rhombohedral Li2PTaO6 [R3]; PBE; ρ: 5.354 g/cm^3; average nearest-neighbor distance ⟨d_NN⟩: 1.823 Å; lattice parameter along the a axis: 4.967 Å; c-axis lattice parameter: 14.01 Å; average P-site bond length (6 nearest neighbors): 1.744 Å
rhombohedral Li2AsBiO6 [R3]; PBEsol; formation energy per atom: -1.44 eV per atom
AgMgAuSn [F-43m]; PBEsol; volume per atom: 18.9 A^3/atom
rhombohedral CdB2ZrO6 [R-3], biaxially strained by -1% in the (0001) plane; MACE-MPA-0 (machine-learned potential); energy relative to the unstrained structure: 1.834 meV per atom; avg. in-plane stress (+ = tension): -2.577 GPa